A-type La2O3, cobalt substituting for lanthanum (Co(La)), charge +1, spin 5/2, about C3v symmetry, nucleus: Co with 4 O at 1.79 to 1.84 Å, part of the defect and with the most spin / DD-PBE0 on HSE06 geometries (remark: transition-metal guests' couplings missed their lab check; the orbital term is left out, and may be large) / ⁵⁹Co isotropic hyperfine parameter a: -139 MHz / anisotropic ⁵⁹Co hyperfine parameter b (A∥ = a + 2b): -2.63 MHz